First-principles data

- clean W(110) surface, surface W atom (bonded to 10 W, and to C and O of the adsorbate; 0.1 Å above the adsorbate-free surface's top heavy atom; one of 2 alike) beside the adsorbed product of the step CoCp(CO)2 → Co(C5H5)(CO)* + CO*, adsorbate coverage of 0.88 per nm²: r²SCAN ΔSCF on r²SCAN+rVV10 geometries (remark: its lab check passed, but had no case like this; the product may have lower forms) tungsten 4f7/2 electron binding energy below the Fermi level after calibration against a single experimental peak 31.38 eV, binding energy offset of the tungsten 4f7/2 photoemission peak from the substrate's own peak -0.01 eV, W 4f7/2 core-level shift excluding final-state screening, relative to the same line of the substrate 0.14 eV, final-state contribution to the W 4f7/2 core-level shift relative to the substrate peak -0.15 eV